Compound  Symmetry  Method  Remark  Calculated E_gap [eV]  lab value
Sc6As5Te  P63/mmc  r²SCAN  -  0.00  -
Ni5Li3O10  No. 1  r2SCANh  -  1.40  -
CdMg2Se2S  No. 36  HSE06  -  3.11  -
BaTlIO6  No. 149  HSE06  -  3.38  -
ordered Mg0.4Cd0.6Se  No. 36  HSE06  -  2.31  -
kawazulite (Bi2Te2Se)  -  HSE06  -  0.56  band gap = 0.3 eV (n-type)
Cu2NdLa3Ba2O10  No. 38  HSE06  4f levels left out  3.58  -
Ga2Cr  No. 123  r²SCAN  -  0.00  -
OsTh2Br2  No. 166  rev-vdW-DF2  -  0.00  -
BaAs2  Pc  HSE06  -  0.82  -
1T-lithium titanium disulfide  No. 164  r2SCAN+rVV10  -  0.00  -
CaMgGeO4  Pnma  HSE06  -  5.60  -
europium(II) molybdate (EuMoO4)  No. 88  HSE06  -  0.89  -
ScAg5Sr2S6  No. 12  HSE06  -  2.06  -
ordered Mg0.75Zn0.25Se  No. 31  TASK  -  4.40  -
Cd2TeO5  No. 15  PBE0  -  3.11  -
SnZnCuAgTe4  No. 82  HSE06+D3  -  0.60  -
InNi3Ge2  No. 191  r²SCAN  -  0.00  -
SrAs2O6  No. 193  HSE06  -  5.64  -
Bi5KS8  No. 8  DD-r2SCANH with spin-orbit coupling  -  1.18  -
Sn7Ti3O20  No. 65  evGW0  -  4.56  -
Mn3Ta5  No. 123  r²SCAN  -  0.00  -
cryolite-type trisodium hexafluorochromate  -  HSE06  -  6.01  -
Zr3Te2S4  P3m1  HSE06  -  0.00  -